DFT results

We ran r2SCAN+rVV10 on F8GeHf (#15) and found that its enthalpy of formation is -3.3 eV atom⁻¹. When Rb2Cd2O3 (P21/c) is calculated with r2SCAN+rVV10, the magnetization M is 0.0 μB per atom. When K3GaAs2 (Ibam) is calculated with HSEsol, the calculated bandgap is 1.2 eV. We ran r2SCAN on columbite calcium metaniobate and found that its r2SCAN high-frequency relative permittivity is 4.31. We ran r2SCAN+U on F6Fe2Li (#12) (element: Li) and found that its energy above hull after full Li removal is 96 meV atom⁻¹. When PdRhTe2 (#164) is calculated with r2SCAN+rVV10, the mass density is 9.33 g/cm³, the energy above the convex hull of competing phases is 51 meV atom⁻¹, the E_coh is 4.19 eV atom⁻¹ and the density of states at the Fermi energy is 0.53 per eV per atom. When Al2Fe2Mn11Si3 (#119) is calculated with r2SCAN, the calculated bandgap is 0.0 eV. When Th6Pb2C (I4/mmm) is calculated with r2SCAN+rVV10, the bulk modulus B is 70 GPa. We ran HSE06 on ordered Ba0.5Sr0.5O2 (#123) and found that its enthalpy of formation is -1.9 eV atom⁻¹. When RbIO3 (R3m) is calculated with PBE, the mass density is 4.32 g/cm³, the energy above the convex hull of competing phases is -133 meV atom⁻¹ and the E_coh is 3.21 eV atom⁻¹. Measurements on RbIO3 (R3m) find a density of 4.56 g/cm³. We ran r2SCAN on AuPdPt (#129) and found that its εd of occupied Au states is -4.08 eV. We ran PBE on H8SiSr (#163) and found that its volume per atom is 10 A^3/atom. We ran HSE06 on PbB4O7 (Pmn21) and found that its enthalpy of formation is -2.3 eV atom⁻¹. As measured, it has a formation enthalpy of -2858 kJ/mol (298 K). We ran r2SCAN+rVV10 on CrO3Ti (#161) and found that its magnetization M is 0.4 μB per atom. When Ba2TiGe2O8 (barium titanium germanate) (#100) is calculated with r2SCAN+rVV10, the bulk modulus B is 81 GPa. We ran r2SCAN on Sr3MnFeO7 (I4mm) and found that its calculated bandgap is 0.0 eV.